1. Cu3In3O8 in P21/c: r2SCAN meta-GGA electrons per atom (filled shells, Cu 3d) 9.1, band centre from the valence band top (filled shells, Cu 3d) -2.79 eV, electrons per atom (filled shells, In 5s) 0.6, band centre from the valence band top (filled shells, In 5s) -5.69 eV, electrons per atom (filled shells, In 5p) 0.7, band centre from the valence band top (filled shells, In 5p) -4.02 eV
2. ordered Mn3Ga0.5Al0.5 in P4/mmm, No. 123: r2SCAN meta-GGA electrons per atom (filled shells, Mn 3d) 5.7, band centre from the Fermi level (filled shells, Mn 3d) -2.90 eV, electrons per atom (filled shells, Ga 4s) 1.4, band centre from the Fermi level (filled shells, Ga 4s) -7.13 eV, electrons per atom (filled shells, Ga 4p) 2.9, band centre from the Fermi level (filled shells, Ga 4p) -3.42 eV
3. Sc3Ir2Sn3 in P-62m: r2SCAN meta-GGA electrons per atom (filled shells, Sn 5p) 2.8, band centre from the Fermi level (filled shells, Sn 5p) -3.17 eV
4. BaRuSn4 in I4/mcm, No. 140: r2SCAN meta-GGA electrons per atom (filled shells, Ba 5p) 6.0, band centre from the Fermi level (filled shells, Ba 5p) -14.04 eV, electrons per atom (filled shells, Ru 4d) 7.7, band centre from the Fermi level (filled shells, Ru 4d) -1.81 eV, electrons per atom (filled shells, Sn 5s) 1.5, band centre from the Fermi level (filled shells, Sn 5s) -6.87 eV